DFT results

formula  symmetry  functional  atomic volume [Å^3/atom]
In$_{2}$K$_{2}$O$_{2}$STe  Pmm2  SevenNet-0 (machine-learned potential)  28
S$_{5}$Se$_{3}$TaW$_{3}$  Cm  rev-vdW-DF2  19
CdZn  Pm-3m  r²SCAN  18
W2MoTe6  C2/m  r2SCAN+rVV10  26